Simulation summary

| Crystal | System | Theory | Remark | Stable charge with the Fermi level at the VBM of monolayer WS2 [e] | Stable charge with the Fermi level at the CBM of monolayer WS2 [e] |
|---|---|---|---|---|---|
| substitutional S on the O site near the interface of amorphous HfO2 on monolayer WS2 | 3.0 Å deep in the a-HfO2 layer measured from interface 1, bonded to 3 Hf | r²SCAN+rVV10 | one site in one model; shallow levels aren't counted; includes a wider rearrangement of the stack; a more oxidized form may be more stable | 4 | 0.00 |